DFT results

| formula | system | theory | remark | result |
|---|---|---|---|---|
| N-covered Al3Ta(110) surface with Al termination (atomic N adlayer) | 1.4 nm² cell | r²SCAN+rVV10//rev-vdW-DF2 | not checked against measurements; the surface itself rearranges; at best metastable in rev-vdW-DF2; may be far too high, as forms that rebuild the surface were set aside | E_f per adsorbate at 12.2 nm⁻² (average, referenced to N2(g)) -0.94 eV |
| an adlayer of acac on Ni/Si-terminated NiSi(010) (axes b < a < c) | 1.16 nm² cell, acac: acetylacetonate | RPBE//rev-vdW-DF2 | not checked against measurements | adlayer formation energy per adsorbate at 0.9 nm⁻², from CH4(g), H2O(g) and H2(g) 4.92 eV; adlayer formation energy per adsorbate at 1.7 nm⁻², from CH4(g), H2O(g) and H2(g) 5.14 eV; adlayer formation energy per adsorbate at 2.6 nm⁻², from CH4(g), H2O(g) and H2(g) 5.82 eV; adlayer formation energy per adsorbate at 3.5 nm⁻², from CH4(g), H2O(g) and H2(g) 6.33 eV; adlayer formation energy per adsorbate at 4.3 nm⁻², from CH4(g), H2O(g) and H2(g) 6.67 eV |
| F-covered TaSi2(10-12) surface with Si termination (atomic F adlayer) | 1.53 nm² cell | RPBE//rev-vdW-DF2 | not checked against measurements; the surface itself rearranges; lies above a mixture of thinner and denser layers in rev-vdW-DF2 | E_f per adsorbate at 7.9 nm⁻² (average, referenced to F2(g)) -3.61 eV |
| Ir(211) with an adlayer of O atoms | 1.09 nm² cell | r²SCAN+rVV10//rev-vdW-DF2 | the surface itself rearranges | E_f per adsorbate at 18.3 nm⁻² (average, referenced to O2(g)) -1.33 eV |
| CH2CHCH2 adsorbed on Mo(111) | 1.2 nm² cell | rev-vdW-DF2 | - | average formation energy per adsorbate at a coverage of 0.8 nm⁻², relative to gas-phase CH4 and H2 1.60 eV; average formation energy per adsorbate at a coverage of 1.7 nm⁻², relative to gas-phase CH4 and H2 1.61 eV; average formation energy per adsorbate at a coverage of 2.5 nm⁻², relative to gas-phase CH4 and H2 1.62 eV; average formation energy per adsorbate at a coverage of 3.3 nm⁻², relative to gas-phase CH4 and H2 1.62 eV; average formation energy per adsorbate at a coverage of 4.2 nm⁻², relative to gas-phase CH4 and H2 1.71 eV; average formation energy per adsorbate at a coverage of 5.0 nm⁻², relative to gas-phase CH4 and H2 1.95 eV |
| F-covered CoSi2(111) surface with Si termination (atomic F adlayer) | 1.12 nm² cell | rev-vdW-DF2 | not checked against measurements | E_f per adsorbate at 0.9 nm⁻² (average, referenced to F2(g)) -3.80 eV |
| an adlayer of CH3CH(CH3)O on Si-terminated TiSi(210) (axes b < c < a) | 0.97 nm² cell | optB88-vdW//rev-vdW-DF2 | not checked against measurements | adlayer formation energy per adsorbate at 1.0 nm⁻², from CH4(g), H2O(g) and H2(g) 0.54 eV; adlayer formation energy per adsorbate at 2.1 nm⁻², from CH4(g), H2O(g) and H2(g) 0.46 eV; adlayer formation energy per adsorbate at 3.1 nm⁻², from CH4(g), H2O(g) and H2(g) 0.46 eV; adlayer formation energy per adsorbate at 4.1 nm⁻², from CH4(g), H2O(g) and H2(g) 0.47 eV; adlayer formation energy per adsorbate at 5.1 nm⁻², from CH4(g), H2O(g) and H2(g) 0.79 eV |
| an adlayer of OH on Ru/Si-terminated CsCl-type RuSi(110) | 0.97 nm² cell | optB88-vdW//rev-vdW-DF2 | not checked against measurements; at best metastable in rev-vdW-DF2; lies above a mixture of thinner and denser layers in rev-vdW-DF2 | average formation energy per adsorbate at a coverage of 12.3 nm⁻², relative to gas-phase H2O and H2 -0.43 eV |
| layer of surface-bound CH on (131)-oriented C54-TiSi2 with silicon–titanium termination (unit cell with a < b < c) | 1.11 nm² cell | optB88-vdW//rev-vdW-DF2 | not checked against measurements; the surface itself rearranges | average formation energy per adsorbate at a coverage of 10.9 nm⁻², relative to gas-phase CH4 and H2 1.23 eV |
| an adlayer of atomic Br on Si-terminated hexagonal MoSi2(10-11) | 1.07 nm² cell | RPBE//rev-vdW-DF2 | not checked against measurements; the surface itself rearranges; may be far too high, as forms that rebuild the surface were set aside | E_f per adsorbate at 11.2 nm⁻² (average, referenced to Br2(g)) -0.57 eV |
| adlayer of MoCp on Si-terminated Mo3Si(110) | 1.35 nm² cell | rev-vdW-DF2 | not checked against measurements | mean formation energy per adsorbate at 0.7 per nm², against Mo(s), CH4(g) and H2(g) 4.22 eV; mean formation energy per adsorbate at 1.5 per nm², against Mo(s), CH4(g) and H2(g) 4.27 eV; mean formation energy per adsorbate at 2.2 per nm², against Mo(s), CH4(g) and H2(g) 4.33 eV; mean formation energy per adsorbate at 3.0 per nm², against Mo(s), CH4(g) and H2(g) 4.74 eV; mean formation energy per adsorbate at 4.4 per nm², against Mo(s), CH4(g) and H2(g) 5.24 eV |
| adlayer of Cp on Sc/Si-terminated ScSi(010) (axes c < a < b) | 1.6 nm² cell | r²SCAN+rVV10//rev-vdW-DF2 | not checked against measurements; a forced packing, past saturation; lies above a mixture of thinner and denser layers in rev-vdW-DF2 | average formation energy per adsorbate at a coverage of 5.0 nm⁻², relative to gas-phase CH4 and H2 5.70 eV |
| an adlayer of atomic I on Ni(111) | 0.85 nm² cell | rev-vdW-DF2 | not checked against measurements | E_f per adsorbate at 1.2 nm⁻² (average, referenced to I2(g)) -2.07 eV; E_f per adsorbate at 2.4 nm⁻² (average, referenced to I2(g)) -2.07 eV; E_f per adsorbate at 3.5 nm⁻² (average, referenced to I2(g)) -2.06 eV; E_f per adsorbate at 4.7 nm⁻² (average, referenced to I2(g)) -2.06 eV; E_f per adsorbate at 5.9 nm⁻² (average, referenced to I2(g)) -1.84 eV; E_f per adsorbate at 7.1 nm⁻² (average, referenced to I2(g)) -1.62 eV |
| CH3CH(CH2)CH3 adlayer on the Al-terminated γ-TiAl(110) surface | 1.37 nm² cell | optB88-vdW//rev-vdW-DF2 | not checked against measurements; the surface itself rearranges | average formation energy per adsorbate at a coverage of 1.5 nm⁻², relative to gas-phase CH4 and H2 2.22 eV; average formation energy per adsorbate at a coverage of 2.2 nm⁻², relative to gas-phase CH4 and H2 2.18 eV; average formation energy per adsorbate at a coverage of 2.9 nm⁻², relative to gas-phase CH4 and H2 2.15 eV; average formation energy per adsorbate at a coverage of 3.7 nm⁻², relative to gas-phase CH4 and H2 2.13 eV; average formation energy per adsorbate at a coverage of 4.4 nm⁻², relative to gas-phase CH4 and H2 2.18 eV; average formation energy per adsorbate at a coverage of 5.1 nm⁻², relative to gas-phase CH4 and H2 2.34 eV |
| CH3C overlayer on ZrSi2(021) (Si termination, c < a < b) | 0.92 nm² cell | rev-vdW-DF2 | not checked against measurements | average formation energy per adsorbate at a coverage of 1.1 nm⁻², relative to gas-phase CH4 and H2 1.46 eV; average formation energy per adsorbate at a coverage of 2.2 nm⁻², relative to gas-phase CH4 and H2 1.46 eV; average formation energy per adsorbate at a coverage of 3.3 nm⁻², relative to gas-phase CH4 and H2 1.46 eV; average formation energy per adsorbate at a coverage of 4.4 nm⁻², relative to gas-phase CH4 and H2 1.61 eV; average formation energy per adsorbate at a coverage of 5.5 nm⁻², relative to gas-phase CH4 and H2 1.74 eV; average formation energy per adsorbate at a coverage of 6.6 nm⁻², relative to gas-phase CH4 and H2 1.84 eV |
| aluminum adlayer on RhAl(110) with mixed Al/Rh termination | 1.01 nm² cell | RPBE//rev-vdW-DF2 | not checked against measurements | mean formation energy per adsorbate at 1.0 per nm², against Al(s) -0.37 eV; mean formation energy per adsorbate at 4.0 per nm², against Al(s) -0.30 eV; mean formation energy per adsorbate at 11.9 per nm², against Al(s) -0.32 eV; mean formation energy per adsorbate at 13.8 per nm², against Al(s) -0.30 eV; mean formation energy per adsorbate at 15.8 per nm², against Al(s) -0.28 eV |
| SiH adsorbed on Co(0001) | 0.85 nm² cell | RPBE//rev-vdW-DF2 | not checked against measurements | average formation energy per adsorbate at a coverage of 1.2 nm⁻², relative to gas-phase SiH4 and H2 -0.52 eV; average formation energy per adsorbate at a coverage of 9.4 nm⁻², relative to gas-phase SiH4 and H2 -0.77 eV; average formation energy per adsorbate at a coverage of 11.8 nm⁻², relative to gas-phase SiH4 and H2 -0.58 eV; average formation energy per adsorbate at a coverage of 14.1 nm⁻², relative to gas-phase SiH4 and H2 -0.45 eV; average formation energy per adsorbate at a coverage of 15.3 nm⁻², relative to gas-phase SiH4 and H2 -0.35 eV; average formation energy per adsorbate at a coverage of 18.8 nm⁻², relative to gas-phase SiH4 and H2 0.26 eV |
| F adatoms on the Si-terminated (011) surface of MnP-type RhSi (axes b < a < c) | 1.58 nm² cell | optB88-vdW//rev-vdW-DF2 | not checked against measurements | E_f per adsorbate at 0.6 nm⁻² (average, referenced to F2(g)) -4.38 eV; E_f per adsorbate at 2.5 nm⁻² (average, referenced to F2(g)) -4.35 eV; E_f per adsorbate at 5.1 nm⁻² (average, referenced to F2(g)) -4.28 eV |
| CoSi(100) slab with Co/Si termination and a NH adsorbate layer | 1.17 nm² cell | optB88-vdW//rev-vdW-DF2 | not checked against measurements; the surface itself rearranges | average formation energy per adsorbate at a coverage of 17.9 nm⁻², relative to gas-phase NH3 and H2 0.50 eV; average formation energy per adsorbate at a coverage of 20.5 nm⁻², relative to gas-phase NH3 and H2 0.60 eV |
| adlayer of atomic H on Al/Cu-terminated θ-CuAl2(101) | 1.41 nm² cell | rev-vdW-DF2 | not checked against measurements; the surface itself rearranges | E_f per adsorbate at 14.9 nm⁻² (average, referenced to H2(g)) -0.10 eV; E_f per adsorbate at 17.1 nm⁻² (average, referenced to H2(g)) -0.05 eV; E_f per adsorbate at 23.4 nm⁻² (average, referenced to H2(g)) 0.02 eV |
| CH3C adsorbed on Rh(111) | 1.01 nm² cell | r²SCAN+rVV10//rev-vdW-DF2 | the slab's lower magnetic state isn't used | average formation energy per adsorbate at a coverage of 8.9 nm⁻², relative to gas-phase CH4 and H2 1.30 eV; average formation energy per adsorbate at a coverage of 9.9 nm⁻², relative to gas-phase CH4 and H2 1.50 eV |
| Ru(10-15) with an adlayer of Si atoms | 1.35 nm² cell | rev-vdW-DF2 | at best metastable in rev-vdW-DF2 | average formation energy per adsorbate at a coverage of 23.6 nm⁻², relative to gas-phase SiH4 and H2 -0.61 eV |
| an adlayer of atomic Br on Al-terminated Al3Ti(110) | 1.4 nm² cell | r²SCAN+rVV10//rev-vdW-DF2 | not checked against measurements; lies above a mixture of thinner and denser layers in rev-vdW-DF2 | E_f per adsorbate at 5.7 nm⁻² (average, referenced to Br2(g)) -2.04 eV |
| an adlayer of NH2 on N-terminated ε-TaN(10-11) | 1.12 nm² cell | rev-vdW-DF2 | not checked against measurements; at best metastable in rev-vdW-DF2; a forced packing, past saturation | average formation energy per adsorbate at a coverage of 14.3 nm⁻², relative to gas-phase NH3 and H2 -0.31 eV |
| an adlayer of dmap on Cu(111) | 0.9 nm² cell, dmap: 1-dimethylamino-2-propoxide | RPBE//rev-vdW-DF2 | not checked against measurements; the surface itself rearranges; at best metastable in rev-vdW-DF2; a forced packing, past saturation | E_form per adsorbate (average), coverage 5.5 nm⁻², gas-phase references CH4, H2O, NH3 and H2 8.54 eV |
| O-covered Mo5Si3(110) surface with Si termination (atomic O adlayer) | 1.01 nm² cell | RPBE//rev-vdW-DF2 | not checked against measurements; the surface itself rearranges; lies above a mixture of thinner and denser layers in rev-vdW-DF2 | E_f per adsorbate at 13.9 nm⁻² (average, referenced to O2(g)) -2.82 eV; E_f per adsorbate at 15.9 nm⁻² (average, referenced to O2(g)) -2.84 eV |
| layer of C adatoms on the (0001) surface of Ti5Si3 with mixed Si-Ti termination | 1.44 nm² cell | r²SCAN+rVV10//rev-vdW-DF2 | not checked against measurements; the surface itself rearranges; run without spin, with rev-vdW-DF2's change with spin added; the program warned about an electronic state | average formation energy per adsorbate at a coverage of 4.2 nm⁻², relative to gas-phase CH4 and H2 0.23 eV; average formation energy per adsorbate at a coverage of 8.3 nm⁻², relative to gas-phase CH4 and H2 1.09 eV |
| Si-terminated PtSi(011) bearing a NH adlayer (axes b < a < c) | 1.58 nm² cell | optB88-vdW//rev-vdW-DF2 | not checked against measurements; the surface itself rearranges; lies above a mixture of thinner and denser layers in rev-vdW-DF2; may be far too high, as forms that rebuild the surface were set aside | average formation energy per adsorbate at a coverage of 2.5 nm⁻², relative to gas-phase NH3 and H2 0.32 eV |
| layer of W adatoms on the W(110) surface | 1.14 nm² cell | optB88-vdW//rev-vdW-DF2 | not checked against measurements | mean formation energy per adsorbate at 0.9 per nm², against W(s) 1.22 eV; mean formation energy per adsorbate at 14.1 per nm², against W(s) 0.01 eV |
| an adlayer of OH on N/Ti-terminated TiN(100) | 1.07 nm² cell | r²SCAN+rVV10//rev-vdW-DF2 | not checked against measurements | average formation energy per adsorbate at a coverage of 12.1 nm⁻², relative to gas-phase H2O and H2 -1.05 eV |
| layer of H adatoms on the (110) surface of RuAl with mixed Al-Ru termination | 1.01 nm² cell | rev-vdW-DF2 | not checked against measurements | E_f per adsorbate at 15.8 nm⁻² (average, referenced to H2(g)) -0.53 eV; E_f per adsorbate at 17.8 nm⁻² (average, referenced to H2(g)) -0.50 eV; E_f per adsorbate at 21.7 nm⁻² (average, referenced to H2(g)) -0.45 eV; E_f per adsorbate at 23.7 nm⁻² (average, referenced to H2(g)) -0.42 eV |
| layer of C adatoms on the (110) surface of NiAl with mixed Al-Ni termination | 0.94 nm² cell | RPBE//rev-vdW-DF2 | not checked against measurements; the surface itself rearranges; lies above a mixture of thinner and denser layers in rev-vdW-DF2 | average formation energy per adsorbate at a coverage of 5.3 nm⁻², relative to gas-phase CH4 and H2 3.03 eV |